Computed values

1. α-cristobalite SiO$_2$(101) surface with 4.9 single silanol groups per nm², band of the skeletal bend at CH bonded to two C and Ru (mixed with the antisymmetric Ru-C stretch of CH bonded to two C and Ru; the lower in wavenumber of 2 such; 2 modes per cell) at the reacting site before the step O-Ru(C5H5)* + H2O → O-Ru(OH)* + CpH (earlier: RuCp2 binds at O-H and loses Cp as CpH), computational cell 1.6 nm² in area: r2SCAN+rVV10 (remark: such values missed their lab check in r2SCAN+rVV10) harmonic wavenumber (intensity-weighted mean) 583 cm-1, harmonic wavenumber with D in place of H 512 cm-1